First-principles data

Ga4AlP3As2 (R3m, No. 160), (11-20) slab, 5.9 Å film by DFT-PBEsol => surface energy 0.9 J m⁻²
Ti5Pd (Cmmm, No. 65) by SOGGA => density of states within about 0.4 eV of the Fermi energy 1.481 states/eV per atom
RbSn2Br5 (Fmmm), K substituting for Rb, 1 in 4 by DFT-r2SCAN => a-axis length 11.96 Å, unit cell dimension b 11.97 Å, lattice parameter c 14.92 Å, average bond length at the dopant site (10 nearest neighbors) 3.606 Å, relative change in volume per atom -0.948 %
Cu2Al (P-3m1, No. 164), (10-10) slab, 14.2 Å film by DFT-r2SCAN (remark: doubtful: the cells may differ in a second way, such as a distortion that only some of them made, so their differences needn't come from the stated change) => workfunction 4.4 eV